Within HSE06 hybrid DFT, the calcium mercury arsenide Ca3Hg2As4 in C2/m (cell parameters taken from Ca3Zn2As4) is found to have a density of electronic states g(E) within roughly 0.2 eV on either side of the Fermi level of 0.074 states/eV per atom.
Within DFT (PBEsol), the lanthanum manganese iron oxide La2MnFeO6 in R-3 is found to have a density of electronic states g(E) within roughly 0.2 eV on either side of the Fermi level of 0.302 states/eV per atom, a spin polarization around the Fermi energy of -99.79 % and a largest atomic spin magnetic moment of 3.417 μB.
Within DFT (PBEsol), TiAgZn2 in Fm-3m is found to have a density of electronic states g(E) within roughly 0.2 eV on either side of the Fermi level of 0.611 states/eV per atom, a Fermi-surface average of vF of 3.411 10⁵ m/s, a G_VRH of 48.63 GPa, a Hill Young's modulus EH of 128.8 GPa, a second-order elastic constant C11 of 151.8 GPa and a second-order elastic constant C12 of 108.1 GPa.
Ti5Pt intermetallic in Cmmm (uniaxially strained by +1% along [010]) was studied in v2-sregTM, where its density of electronic states g(E) within roughly 0.2 eV on either side of the Fermi level equals 1.217 states/eV per atom.
the calcium gold oxide CaAuO2 in Cmmm (cell parameters taken from SrAuO2) was studied in DFT-LDA, where its density of electronic states g(E) within roughly 0.2 eV on either side of the Fermi level equals 0.061 states/eV per atom.
Within MS-PBEl, W2B in I4/mcm is found to have a density of electronic states g(E) within roughly 0.2 eV on either side of the Fermi level of 0.570 states/eV per atom.
Ti4Nb5 intermetallic in P-3m1 was studied in SG4, where its density of electronic states g(E) within roughly 0.2 eV on either side of the Fermi level equals 1.890 states/eV per atom.
Within DFT (PBEsol), the titanium manganese antimonide TiMnSb in P4/nmm is found to have a density of electronic states g(E) within roughly 0.2 eV on either side of the Fermi level of 0.582 states/eV per atom.